According to DFT-r2SCAN, trigonal Ti3GaAl2 (P-3m1, trigonal) has an E_form of -0.33 eV per atom.
According to DFT-r2SCAN, the (001) surface of tetragonal Sc2Zn2In (P4/mbm, tetragonal) has a surface energy of 1.34 J/m2.
At the the study of adsorption in HSE06+D4 (starting from r2SCAN's structures) level, the (11-20) surface of rhombohedral HgIn4P4S (R3m, rhombohedral) shows an E_ads(O) from HSE06+D4 of 0.93 eV, an E_ads(S) from HSE06+D4 of -0.07 eV and a HSE06-D4 adsorption energy of O relative to that of S of 1.009 eV.
At the DFT-r2SCAN level, monoclinic magnesium tungsten oxide shows a Wulff-averaged surface energy of 0.868 J/m2, a relative area of the most exposed facet family in the Wulff construction of 25 %, a flatness of the equilibrium crystal shape of 1.48, an elongation of the Wulff shape of 1.07, a sphericity of the equilibrium crystal shape of 0.90 and a 5 nm particle formation energy of -2.576 eV per atom.
At the DFT-r2SCAN level, trigonal CrRe2O8 (P-3m1, trigonal) shows a volumetric mass density of 5.46 g cm⁻³, a formation energy with respect to competing phases of 75 meV atom⁻¹, a cohesive energy E_c of 5.57 eV per atom and a DOS at E_F of 0.21 per eV per atom.
At the HSE06+D3 level, ScWO4 (P-1) shows a volume of 11.2 Å³ per atom.
According to DFT-r2SCAN, the (121) surface of tetragonal Sr5Al3F19 (I4/m, tetragonal) has a surface energy of 0.68 J/m2.
At the r2SCAN+rVV10 level, orthorhombic Co3Al2B2 (Cmmm, orthorhombic) (non-spin-polarized) shows an E_form of -0.32 eV per atom.
According to r2SCAN+rVV10, orthorhombic Sr3PtBi2 (Pnma, orthorhombic) (remark: with spin-orbit coupling) has a formation energy with respect to competing phases of 54 meV atom⁻¹.
According to RPBE, the (103) surface of tetragonal ThNi2Si2 (I4/mmm, tetragonal) has an adsorption energy of atomic hydrogen at the GGA-RPBE level of -0.30 eV, an adsorption energy of atomic sulfur at the GGA-RPBE level of -2.18 eV and a ΔE_H* − ΔE_S* (RPBE) of 1.88 eV.
At the DFT-r2SCAN level, a neutral molybdenum vacancy defect (Vac_Mo) in tetragonal Mo5AlGe2 (I4/mcm, tetragonal) (in the molybdenum-rich limit) shows an energy of formation of 0.90 eV.
According to DFT-r2SCAN, a neutral oxygen vacancy defect (Vac_O) in monoclinic K3Nd(PO4)2 (P21/m, monoclinic) (remark: 4f moments left out) has a vacancy-induced change in total magnetic moment of 0.00 μ_B.